DFT results

LAK on r2SCAN geometries gives an O atom (neighbours Zn at 1.97 Å (which has 4 O), Zn at 2.03 Å (4 O), Zn at 2.04 Å (4 O), Zn at 2.14 Å (4 O); H at 2.28 Å; 2.28 Å from the defect) with the most spin in its sphere at interstitial H (charge 0; as H on metal; nearest metals Zn at 1.7 Å, Zn at 1.8 Å, Zn at 1.9 Å, Zn at 2.8 Å and Zn at 3.5 Å) in amorphous Ga-Zn oxide (Ga:Zn = 1:2) (remark: a learned potential made the glass; the structure isn't a minimum in HSE06; this form is never the stable one in HSE06) a net s spin on the atom (in its PAW sphere) of 0.008 electrons and a net p spin on the atom (in its PAW sphere) of 0.198 electrons. In the lab, Si (Fd-3m) shows a defect level below the conduction band of 175 meV (single crystal, for H, donor (0/+), bond-centred H, electron emission activation energy, Laplace DLTS) and a defect level below the conduction band of 0.16 eV (for H, donor, DLTS). DD-RSH-CAM gives H on Si's site in diamond cubic Si (Fd-3m) (remark: not converged with the cell's size; this method missed its lab check) a transition level above valence band (+1/0) of 0.27 eV and a transition level below conduction band (+1/0) of 0.81 eV.